r2SCAN predicts that Ra₃OsO₇ (P4/mbm) has a shortest Os–O distance of 1.85 Å and a shortest Ra–O distance of 2.77 Å.
r2SCAN+rVV10 predicts that TlAg₂RhBr₆ (R3̄) has a shortest Rh–Br distance of 2.49 Å, a shortest Ag–Br distance of 2.86 Å and a shortest Tl–Ag distance of 3.25 Å.